Ba4MgS5 (R-3m) by DFT-LDA -> hole mass (harmonic mean over directions) 0.605 m_e
KAlGe (P-6m2) by r2SCAN meta-GGA (remark: doubtful) -> hole mass (harmonic mean over directions) 0.439 m_e
Ti2Rh2AsP (P-4m2) by optB88-vdW -> hole mass (harmonic mean over directions) 0.593 m_e, shear modulus (Hill average) 54.57 GPa, Young's modulus (Hill average) 147.1 GPa, elastic constant C11 243.3 GPa, elastic constant C12 103.8 GPa
ordered Ba0.8Ca0.2Te (R-3m) by GGA-PBEsol -> hole mass (harmonic mean over directions) 0.417 m_e, shear modulus (Hill average) 18.56 GPa, Young's modulus (Hill average) 47.00 GPa, elastic constant C11 56.03 GPa, elastic constant C12 18.30 GPa